Calculations on Hf2Mn3Ru (space group R-3m, rhombohedral) with DFT (r2SCAN) yield a DOS near E_F (about ±0.2 eV) of 0.793 states/eV per atom, a near-E_F spin polarization of -7.16 % and a largest on-site spin moment of 2.780 μB. With DFT (LDA), we obtain for FeCuGa2 (space group P4/mmm, tetragonal) (-1.2% uniaxial deformation along [001]) (remark: doubtful: it relaxed to a cell whose proportions differ from the given one's by over 8%) a DOS near E_F (about ±0.2 eV) of 0.630 states/eV per atom, an avg. Fermi velocity v_F of 3.880 10⁵ m/s, a largest on-site spin moment of 0.000 μB, an elastic strain energy of 0.657 meV per atom and an axial stress under uniaxial loading (tensile positive) of -1.498 GPa. With vdW-DF2, we obtain for HfNi2Si2 (space group I4/mmm, tetragonal) (-1.5% uniaxial deformation along [100]) a DOS near E_F (about ±0.2 eV) of 0.549 states/eV per atom, an elastic strain energy of 1.482 meV per atom and an axial stress under uniaxial loading (tensile positive) of -2.054 GPa. With hybrid DFT (HSE06), we obtain for La6Co2Pt (space group P-31m, trigonal) (cell parameters taken from La6Co2Ni) a DOS near E_F (about ±0.2 eV) of 0.703 states/eV per atom.